DFT results

Task: estimate the LDA result for perovskite BaZrO3 with 1 Zr replaced by Zn and 2 Ba by La in a supercell of 8 formula units (lowest arrangement found, stress-free, space group P1, pseudocubic axes a ≤ b ≤ c) (remark: not checked against measurements; the cell is polar, so this may be a frozen ferroelectric's response; includes local shifts around the defects).
Answer: polarization P from ionic displacements and formal charges 7.0 μC cm⁻²